{"compound": "crystalline TiAlN2 on amorphous Al2O3", "method": "DFT (r2SCAN)", "remark": "a learned potential made the glass; this method failed its lab check", "effective work function [eV]": 3.127}
{"compound": "orthorhombic Ru5Si3(110)/hexagonal Si3N4(10-10)", "method": "r2SCAN+rVV10", "remark": "this method failed a lab check: work of separation", "work of separation [J/m²]": 2.73}
{"compound": "interface between amorphous Al0.9Er0.1O1.5 and GaN", "method": "dielectric-dependent PBE0", "remark": "a learned potential made the glass; 4f levels left out", "computed insulator gap [eV]": 7.152}
{"compound": "interface between Au(001) and YF3(001) (β-YF3 type)", "method": "r2SCAN+rVV10 with HSE06 band edges", "electron barrier [eV]": 5.22}